crystal  theory  remark  result
SrZrN2(10-14) (R-3m) covered by ScPt(110) (Pm-3m)  r2SCAN+rVV10  -  shortest distance across 2.11 Å; interface dipole 1.66 eV
1L-GaSe contacted by RuO2(110)  r2SCAN+rVV10  -  unrelaxed work of separation 0.357 J/m²; spacing 2.342 Å; work function of the contact 5.461 eV; change of vacuum level on adding the sheet -0.080 eV
monolayer Bi2Se3 on Bi(0001)  r2SCAN+rVV10  -  unrelaxed work of separation 0.317 J/m²; spacing 3.028 Å; work function of the contact 4.334 eV; change of vacuum level on adding the sheet 0.368 eV
ZrCl2(0001) (R3m) covered by GeTe(100) (Fm-3m)  r2SCAN+rVV10  -  work of separation 0.29 J/m²; shortest distance across 3.69 Å
R-3m Bi(0001) on P63mc BeO(10-10)  r2SCAN+rVV10 with HSE06 band edges  this method failed a lab check: a barrier's change between two metals on one substrate  electron barrier 5.06 eV; hole barrier 4.53 eV
P6/mmm LaGa2(10-11) on P63/mmc Ta4AlC3(0001)  r2SCAN+rVV10  -  work of separation 2.92 J/m²; shortest distance across 2.62 Å; contact potential -1.20 eV
La2O3(0001) (P-3m1)/BN(0001) (P63/mmc) interface  r2SCAN+rVV10 with HSE06 band edges  -  valence offset (film less substrate) 0.31 eV; conduction offset (film less substrate) 0.07 eV
ZrB2(10-11) (P6/mmm) covered by Th(111) (Fm-3m)  r2SCAN+rVV10  -  work of separation 2.82 J/m²; shortest distance across 2.61 Å; contact potential -0.58 eV